Task: estimate the r2SCAN+rVV10 result for ScB (R-3m).
Answer: net magnetic moment 0.00 μB/atom

Q: What does r2SCAN meta-GGA give for silver(I) permanganate (AgMnO4) (I41/a)?
A: The net magnetic moment is 0.00 μB/atom.

Task: estimate the HSE06 hybrid DFT result for zinc aluminum sulfide (ZnAl2S4) (I-4).
Answer: net magnetic moment 0.00 μB/atom

Task: estimate the r2SCAN meta-GGA result for Sc6TeO12 (R-3).
Answer: net magnetic moment 0.00 μB/atom

Q: What does r2SCAN meta-GGA give for Ti2VMoC4 (P63/mmc)?
A: The net magnetic moment is 0.00 μB/atom.

Q: What does r2SCAN+rVV10 give for Fr4Pd (Cmcm)?
A: The net magnetic moment is 0.00 μB/atom.

Task: estimate the r2SCAN meta-GGA result for Fe8Co3Pt (I4/mmm).
Answer: net magnetic moment 2.39 μB/atom

Q: What does DFT (PBEsol) give for Ca3V2O8 (P21/c)?
A: The net magnetic moment is 0.00 μB/atom.

Task: estimate the r2SCAN meta-GGA result for wurtzite magnesium monosulfide.
Answer: net magnetic moment 0.00 μB/atom

Task: estimate the r2SCAN meta-GGA result for Pt2Cu5Be5 (P4/nmm).
Answer: net magnetic moment 0.00 μB/atom

Q: What does r2SCAN+rVV10 give for AgVS2 (P63/mmc)?
A: The net magnetic moment is 0.00 μB/atom.

Q: What does r2SCAN+rVV10 give for CdSb2O4 (P21/m)?
A: The net magnetic moment is 0.00 μB/atom.

Task: estimate the r2SCAN+rVV10 result for tantalum(IV) carbide (TaC) (P63/mmc).
Answer: net magnetic moment 0.00 μB/atom

Q: What does r2SCAN meta-GGA give for Tl2Ca2O5 (Cmcm)?
A: The net magnetic moment is 0.00 μB/atom.

Task: estimate the r2SCAN+U result for Ni13VO16 (P4/mmm) (remark: the magnetic order is undecided).
Answer: net magnetic moment 0.03 μB/atom

Task: estimate the r2SCAN+rVV10 result for Na2Cu2TiSe4 (P42/mcm).
Answer: net magnetic moment 0.00 μB/atom

Task: estimate the DFT (PBEsol) result for Cu2In3Ga (P-4m2).
Answer: net magnetic moment 0.00 μB/atom

Q: What does r2SCAN meta-GGA give for dithallium oxide (Tl2O) (R-3m)?
A: The net magnetic moment is 0.00 μB/atom.

Task: estimate the r2SCAN meta-GGA result for V2Co3Sn2 (R3m) (remark: the magnetic order is undecided).
Answer: net magnetic moment 0.43 μB/atom

Task: estimate the r2SCAN+U result for MgNi3O4 (P4/mmm).
Answer: net magnetic moment 0.00 μB/atom

Q: What does r2SCAN+rVV10 give for Cs2HgZn2SnTe6 (C2/c)?
A: The net magnetic moment is 0.00 μB/atom.

Q: What does r2SCAN meta-GGA give for Sn5VO3 (P21)?
A: The net magnetic moment is 0.00 μB/atom.

Q: What does r2SCAN+U give for NiTe2O5 (C2/c)?
A: The net magnetic moment is 0.00 μB/atom.

Task: estimate the r2SCAN meta-GGA result for CaAgO2 (Cmce).
Answer: net magnetic moment 0.00 μB/atom